According to r²SCAN, the RuPdAl2(102) surface in P4/mmm, No. 123 has a surface formation energy of 2.0 J/m^2. At the r²SCAN level, the MgCdSn2P4(001) surface in I-4, No. 82 (remark: may be polar) shows a surface formation energy of 0.9 J/m^2. At the r²SCAN+rVV10 level, the Na2GeS3(100) surface in P21/c, No. 14 shows a surface formation energy of 0.3 J/m^2. According to r²SCAN+rVV10, the (11-2) surface of BaPt2SnBi in P21/m has a surface formation energy of 0.9 J/m^2. According to r²SCAN, the (11-21) surface of Ti3NbAl2 in P-3m1 has a surface formation energy of 2.4 J/m^2. According to r²SCAN, the LaScCu4(11-24) surface in P6/mmm, No. 191 has a surface formation energy of 1.3 J/m^2. According to r²SCAN, the Y3Ni(010) surface in Pnma, No. 62 has a surface formation energy of 1.1 J/m^2. At the r²SCAN level, the LaGdAl4(100) surface in F-43m, No. 216 shows a surface formation energy of 1.3 J/m^2. At the r²SCAN level, the TlBa16Cu31O32(310) surface in C2/m, No. 12 shows a surface formation energy of 0.7 J/m^2. According to r²SCAN, the NdNi2Ge2(116) surface in I4/mmm, No. 139 (NSP calculation) has a surface formation energy of 1.3 J/m^2. According to r²SCAN+rVV10, the (001) surface of stannite Cu2ZnGeSe4 in I-42m (remark: may be polar) has a surface formation energy of 1.2 J/m^2. According to r²SCAN, the Mg6PtAg5(010) surface in Cmmm, No. 65 has a surface formation energy of 0.9 J/m^2. According to r²SCAN+rVV10, the SrIn2(10-13) surface in P63/mmc, No. 194 has a surface formation energy of 0.9 J/m^2. According to r²SCAN+rVV10, the BaGa2Sb2(100) surface in Pnma, No. 62 has a surface formation energy of 0.6 J/m^2. At the PBEsol level, the (114) surface of Ta2VB4 in Immm shows a surface formation energy of 3.4 J/m^2. At the r²SCAN level, the (310) surface of SrAu2Zn9 in I41/amd shows a surface formation energy of 1.0 J/m^2. According to r²SCAN, the (001) surface of CoBe3 in P4/mmm has a surface formation energy of 2.4 J/m^2. At the r²SCAN level, the Ti2InN MAX phase(10-10) surface shows a surface formation energy of 1.5 J/m^2. At the r²SCAN level, the HfPt8(301) surface in I4/mmm, No. 139 shows a surface formation energy of 1.8 J/m^2. At the r²SCAN+rVV10 level, the Ag2CuSbSe4(102) surface in I-42m, No. 121 shows a surface formation energy of 0.4 J/m^2. At the r²SCAN level, the Sc8CN3(0001) surface in R-3m, No. 166 shows a surface formation energy of 1.4 J/m^2. At the r²SCAN level, the (331) surface of Rh2P in Fm-3m shows a surface formation energy of 1.9 J/m^2. At the r²SCAN+rVV10 level, the Bi3AsTe6(0001) surface in R3m, No. 160 shows a surface formation energy of 0.2 J/m^2. According to r²SCAN+rVV10, the CuHg2AlS4(001) surface in I-4, No. 82 (remark: may be polar) has a surface formation energy of 0.6 J/m^2. At the r²SCAN+rVV10 level, the Ba3Bi2MgO9(01-12) surface in P-3m1, No. 164 shows a surface formation energy of 1.1 J/m^2. At the r²SCAN level, the Ta2GaB(0001) surface in P63/mmc, No. 194 shows a surface formation energy of 2.5 J/m^2. At the r²SCAN level, the Hf3Pd3Al2(114) surface in Cmcm, No. 63 shows a surface formation energy of 1.6 J/m^2. At the r²SCAN+rVV10 level, the (121) surface of ZnInAlS4 in I-4 (remark: may be polar) shows a surface formation energy of 0.8 J/m^2. At the r²SCAN level, the Nb2ReB2(110) surface in P4/mbm, No. 127 shows a surface formation energy of 3.4 J/m^2. At the r²SCAN+rVV10 level, the (0001) surface of HgGa4P4Se in R3m shows a surface formation energy of 0.9 J/m^2. At the r²SCAN level, the Pd3Cu3Ga2(102) surface in P-4m2, No. 115 shows a surface formation energy of 1.5 J/m^2. At the r²SCAN+rVV10 level, the LaCuSb2(102) surface in P4/nmm, No. 129 shows a surface formation energy of 0.9 J/m^2.